Q: What does rSCAN give for a neutral Rh-on-Ir antisite in RhIrTi₄ in P4/mmm, #123 (24-atom simulation cell)?
A: The density of states within about 0.4 eV of the Fermi level is 0.546 states/eV per atom.

Task: estimate the r²SCAN result for Pd₇La in Fm3̄m, #225.
Answer: density of states within about 0.4 eV of the Fermi level 1.014 states/eV per atom

Task: estimate the GGA-PBEsol result for Pd₂Ta₃ in I4/mmm, #139.
Answer: density of states within about 0.4 eV of the Fermi level 0.727 states/eV per atom, shear modulus (Hill average) 72.60 GPa, Young's modulus (Hill average) 196.2 GPa, elastic constant C11 271.0 GPa, elastic constant C12 223.8 GPa and elastic constant C13 173.1 GPa

Task: estimate the LDA result for a Pb dopant on an In site (next to 4 N) in AlIn₃N₃P in P3m1, #156 (substitution level 1/12).
Answer: density of states within about 0.4 eV of the Fermi level 0.146 states/eV per atom

Task: estimate the r²SCAN result for AuFe₃O in Cmcm, #63.
Answer: density of states within about 0.4 eV of the Fermi level 0.460 states/eV per atom, spin polarisation near the Fermi level -53.21 % and largest spin moment on one atom 3.197 μB

Q: What does HSE06 give for CoSi in R3̄m, #166?
A: The density of states within about 0.4 eV of the Fermi level is 0.101 states/eV per atom, the spin polarisation near the Fermi level is 45.76 % and the largest spin moment on one atom is 1.030 μB.

Task: estimate the GGA-PBEsol result for the neutral Ru vacancy (12-fold site) in Ru₆YAs₄ in P6̄m2, #187 (33-atom simulation cell).
Answer: density of states within about 0.4 eV of the Fermi level 0.597 states/eV per atom

Q: What does optB88-vdW give for Au substituting for Pt (site 1 of 4) in Pt9ZnIn2 in P4/mmm (1 in 18)?
A: The density of states within about 0.4 eV of the Fermi level is 0.700 states/eV per atom.

Q: What does r2SCAN+SOC give for a neutral Al-on-Yb antisite in Al₂Ga₂Yb in I4/mmm, #139 (25-atom simulation cell)?
A: The density of states within about 0.4 eV of the Fermi level is 1.431 states/eV per atom.

Q: What does r²SCAN give for the neutral N vacancy in Zr₃HfCN₃ in Pm3̄m, #221 (32-atom simulation cell)?
A: The density of states within about 0.4 eV of the Fermi level is 0.302 states/eV per atom.

Q: What does LDA give for neutral interstitial O in Co₃IrSi₂ in Pmc2₁, #26 (24-atom simulation cell)?
A: The density of states within about 0.4 eV of the Fermi level is 0.949 states/eV per atom, the spin polarisation near the Fermi level is -15.50 %, the net spin moment of the cell is 4.786 μB and the largest spin moment on one atom is 0.678 μB.

Q: What does rVV10 give for an Ag dopant on a Nb site (site 3 of 3) in 4H-NbSe₂ in P6̄m2, #187 (substitution level 1/12)?
A: The density of states within about 0.4 eV of the Fermi level is 0.757 states/eV per atom.

Task: estimate the HSE12 result for a neutral Si-on-Sn antisite (site 2 of 4) in Sn4SiGe5 in Cm (30-atom cell).
Answer: density of states within about 0.4 eV of the Fermi level 0.022 states/eV per atom

Task: estimate the HSE06 result for a neutral As vacancy (5-fold site) in La2Ir4GaAs3 in P-4m2 (30-atom cell).
Answer: density of states within about 0.4 eV of the Fermi level 0.355 states/eV per atom

Q: What does r2SCAN+D3(BJ) give for a Se dopant on a C site (next to 3 Nb and 3 Ti) in Nb₃TiC₂N₂ in R3m, #160 (substitution level 1/8)?
A: The density of states within about 0.4 eV of the Fermi level is 0.376 states/eV per atom.

Task: estimate the r2SCAN+D3(BJ)-ATM result for a Cu dopant on a Pd site (site 5 of 7) in Ag₃Pd₁₃ in Amm2, #38 (substitution level 1/26).
Answer: density of states within about 0.4 eV of the Fermi level 1.286 states/eV per atom